Simulation summary

We ran SG4 on a neutral Sn-on-Te antisite (site 6 of 7) in Sn4Ge4SeTe7 (space group P1) (32-atom cell, from the pure elements) (remark: doubtful: it includes the strain energy of another functional's geometry) and found that its formation energy E$_f$ is 1.28 eV.

We ran hybrid DFT (HSE06) on the (0001) trigonal Rh$_7$Ni$_2$ surface (space group P$\bar{3}$1m) (12.8 Å thick film) and found that its work function Φ is 4.89 eV.

We ran AM05 on the (11$\bar{2}$0) trigonal NaCuBrI surface (space group P3m1) (8.7 Å thick film) and found that its surface energy σ is 0.11 J/m2.

When V$_\text{Zr}^{×}$ (17-fold site) in trigonal Zr$_5$Si$_3$N (space group P$\bar{3}$1m) (54-atom simulation cell, with respect to the elemental phases) is calculated with GAM (remark: doubtful: it includes the strain energy of another functional's geometry), the formation energy E$_f$ is 6.09 eV.

We ran DFT-PBEsol on Y7Au2Te2 (space group Imm2) and found that its near-Fermi-level density of states (DOS, window half-width ≈ 0.4 eV) is 0.962 states/eV per atom.

When the (11-20) surface of RhTeS2 (space group R-3m) (8.8 Å film) is calculated with r2SCAN+D3(BJ)-ATM+SOC, the near-Fermi-level density of states (DOS, window half-width ≈ 0.2 eV) is 0.274 states/eV per atom.

We ran DFT (r2SCAN) on TiIrSi (space group P-62m) and found that its volumetric mass density is 10.25 g/cm³, its mean NN distance is 2.492 Å, its lattice constant a is 6.282 Å, its cell length c is 3.813 Å and its mean nearest-neighbour (NN) distance of silicon for a coordination number of 9 is 2.567 Å.

When monoclinic Ti$_6$PtNiSi$_8$ (space group Pm) is calculated with DFT (r2SCAN), the lattice constant a is 4.919 Å, the b-axis lattice constant is 3.705 Å and the cell length c is 12.71 Å.

When Sb$_\text{Se}$ in a sheet of MoSSe (sublattice concentration 1/12) is calculated with hybrid DFT (HSE06) (remark: doubtful), the E$_{vac}$ − E$_{CBM}$ is 5.17 eV.

When a neutral Zr vacancy in BaZrP2 (space group R-3m) (28-atom cell) is calculated with DFT-PBEsol (remark: doubtful: the average over energy may be far from the value at the Fermi level itself, and can even change the other way), the near-Fermi-level density of states (DOS, window half-width ≈ 0.4 eV) is 0.486 states/eV per atom.

When MgCd2ZnO4 (space group Cmmm) is calculated with hybrid DFT (HSE06) (remark: doubtful: it includes the strain energy of another functional's geometry), the mixing energy relative to Cd$_3$ZnO$_4$ and Mg$_3$ZnO$_4$ in the Cmmm structure is 85.06 meV per atom.

We ran DFT (r2SCAN) on Fe$_\text{Al}$ (site 1 of 3) in tetragonal Pd$_4$NiAl$_5$ (space group P4/mmm) (sublattice concentration 1/20) and found that its lattice constant a is 2.998 Å, its cell length c is 15.26 Å, its mean dopant–neighbour distance over the 8 closest atoms is 2.655 Å and its change in cell volume per atom is -0.056 %.